Calculated properties

Formula; Symmetry; Case; Functional; Result; expt.
Mo2 Ti3; No. 166; -; EAM (force field); volume 17 Å³ per atom; -
S2 W1; No. 166; -; r2SCAN+D3(BJ); "density 7.642 g/cm³; mean distance to the nearest neighbour 2.416 Å; lattice constant a 3.205 Å; lattice constant c 18.17 Å; mean distance from the W site to its 6 nearest neighbours 2.416 Å"; S2 W1 (tungstenite, hexagonal, P63/mmc): density = 7.5 g/cm³ (283 K)
Hf4 S1 Se9 Ti1; No. 156; -; r2SCAN+rVV10; "shear modulus (Hill average) 25.11 GPa; Young's modulus (Hill average) 61.01 GPa; elastic constant C11 127.3 GPa; elastic constant C12 26.19 GPa; elastic constant C13 8.99 GPa"; -
LaOs4As12; Im-3; -2.4% uniaxial strain along [111]; DFT-PBEsol; "density of states within about 0.4 eV of the Fermi level 0.542 states/eV per atom; energy relative to the unstrained cell 6.483 meV/atom; uniaxial stress, positive in tension -4.742 GPa"; -